MgCd<sub>2</sub>Se<sub>3</sub> [Cmc2<sub>1</sub>] by DFT (PBEsol) => theoretical band gap 1.2 eV
KHfF<sub>5</sub> [Immm] by BLYP+U => static dielectric constant 7
Li<sub>2</sub>MgCdBiSb [Pmm2], +1.8% shear strain between [001] and [100] by r2SCAN meta-GGA => energy relative to the unstrained cell 0.739 meV/atom, shear stress 0.516 GPa
ordered Hf<sub>0.5</sub>Ti<sub>0.5</sub>O<sub>2</sub> [P2<sub>1</sub>/m], on the lattice of HfSnO4 by DD-r2SCANH => theoretical band gap 4.8 eV [experiment: Hf0.5Ti0.5O2 (orthorhombic, Pbcn): optical gap 3.42 eV (nanostructure, nanocrystalline sputtered film, allowed indirect transition, optical transmission)]